DFT results

With DFT-r2SCAN, we obtain for ordered Ba1.5Sr0.5NF (space group #8) an energy separation between the two highest valence bands of 0.01 eV.

Calculations on Fr2KSmF6 (space group #225) with DFT-r2SCAN yield an energy separation between the two highest valence bands of 0.00 eV.

With r2SCAN+rVV10, we obtain for Na2PdCl6 (space group #148) an energy separation between the two highest valence bands of 0.03 eV.

Calculations on KHgAuSe2 (space group #13) with r2SCAN+rVV10 yield an energy separation between the two highest valence bands of 0.66 eV.

With DFT-r2SCAN, we obtain for RbBrF2 (space group #194) an energy separation between the two highest valence bands of 0.00 eV.

Calculations on Ti3W(PO4)6 (space group #146) with DFT-r2SCAN yield an energy separation between the two highest valence bands of 0.00 eV.

With r2SCAN+rVV10, we obtain for C6H9N3S3 (space group #176) an energy separation between the two highest valence bands of 0.00 eV.

Calculations on NaSn2Cl5 (space group Pnnm) with r2SCAN+rVV10 yield an energy separation between the two highest valence bands of 0.10 eV.